Simulation summary

gas-phase reaction MoF6 → MoF5 + F by optB88-vdW//PBE0-D3(BJ) → molar reaction enthalpy at 298 K 437.2 kJ mol⁻¹
the reaction CH2CHCCH2* → CH2CHCCH* + H* on Mo(110) by optB88-vdW//rev-vdW-DF2 (remark: not checked against measurements) → ΔEr (each adsorbed species calculated separately) -0.67 eV
vapor-phase elimination of atomic Br from SO2Br to give SO2 by CCSD(T)//ωB97X-D3(BJ) (remark: not checked against measurements) → bond dissociation energy (BDE) at 0 K -0.10 eV
bond scission in Mo(OH)Cl4* to give MoCl4* and OH* on a β-Mo2N(001) slab terminated by Mo and N atoms by r2SCAN+rVV10//rev-vdW-DF2 (remark: this method puts whole depositions too far uphill; may include the slab's own magnetism) → ΔEr (each adsorbed species calculated separately) -0.37 eV
gas-phase dissociative ionization e⁻ + PGMEA → CH3OCH2C(CH3)OC(O)CH3⁺ + H + 2 e⁻, parent molecule: 1-methoxy-2-propyl acetate by r2SCAN-D4//ωB97X-D3(BJ) → 0 K thermochemical threshold energy 10.14 eV
(110)-oriented ZnF2 surface, reaction Zn(PMe3)* + 2 F* → Zn vacancy + ZnF2(PMe3)(g) at a top Zn atom (originally bonded to 5 F), 1.65 nm² cell by RPBE//r2SCAN+rVV10 (remark: not checked against measurements) → etch product desorption energy 1.90 eV
a-InGaZnO4, O atom (bonded to 2 In, 1 Ga and 1 Zn; 3.98 Å from the defect) at an O vacancy (charge 0; the missing O was bonded to 2 In, 1 Ga and 1 Zn; nearest metals In at 1.9 Å, Zn at 2.0 Å, Ga at 2.0 Å, In at 2.1 Å and Zn at 3.3 Å) by HSE06 on r2SCAN geometries (remark: such values missed their lab check; a learned potential made the glass) → NQCC C_Q for ¹⁷O -3.14 MHz
TiNBr3 on the N/Ti-terminated (100) surface of TiN by r2SCAN+rVV10//rev-vdW-DF2 (remark: the same calculation in rev-vdW-DF2 missed its lab check) → formation energy relative to Ti(s), HBr(g), NH3(g) and H2(g) -7.49 eV